Calculated properties

| compound | symmetry | system | theory | remark | formation energy [eV per atom] | experiment |
|---|---|---|---|---|---|---|
| tetragonal Hf<sub>2</sub>AuAl | I4/mmm, No. 139 | - | DFT-r2SCAN | - | -0.43 | - |
| orthorhombic SrMg<sub>2</sub>Au | Cmcm, No. 63 | - | DFT-PBEsol | - | -0.49 | - |
| MgCoNiIn | F-43m | - | DFT-PBEsol | - | -0.07 | - |
| hexagonal HfNbCSe | P-6m2, No. 187 | - | r²SCAN+rVV10 | doubtful: it includes the strain energy of another functional's geometry | -1.10 | - |
| orthorhombic Li<sub>2</sub>PbPH | Cmcm, No. 63 | - | DFT-HSE06 | doubtful: it includes the strain energy of another functional's geometry | -0.24 | - |
| trigonal CdZn<sub>2</sub>BiSb | P-3m1, No. 164 | 2 + 2 superlattice | DFT-PBEsol | - | 0.09 | - |
| trigonal AgAuAl<sub>2</sub>S<sub>4</sub> | P3m1, No. 156 | 1 + 1 superlattice | PET-OMat-S (machine-learned potential) | - | -0.62 | - |
| orthorhombic Y<sub>6</sub>ZnCdN<sub>2</sub> | Pmma, No. 51 | 2 + 2 superlattice | DFT-PBEsol | - | -0.82 | - |
| orthorhombic Ti<sub>2</sub>ZnN | Cmcm, No. 63 | - | DFT-r2SCAN | - | -1.19 | - |
| tetragonal NbPt<sub>3</sub> | I4/mmm, No. 139 | - | r²SCAN+SOC | doubtful: it includes the strain energy of another functional's geometry | -0.68 | - |
| trigonal V<sub>2</sub>Cr<sub>2</sub>GaSnC<sub>2</sub> | P3m1, No. 156 | 1 + 1 superlattice | MS-B86bl | doubtful: it includes the strain energy of another functional's geometry | -0.21 | - |
| CrB-type vanadium monoboride | - | - | RPA@r²SCAN | - | -0.84 | formation enthalpy -138.49 kJ/mol, or -0.71768 eV/atom (298 K) |